{"compound": "Zr6RuRh", "space_group": "No. 139", "method": "r2SCAN", "energy of formation [eV/atom]": -0.37}
{"compound": "NaCl-type mercury selenide", "method": "HSE06", "remark": "doubtful: it includes the strain energy of another functional's geometry", "energy of formation [eV/atom]": -0.09, "observed": "HgSe (sphalerite, F-43m): formation enthalpy -58.6 kJ/mol"}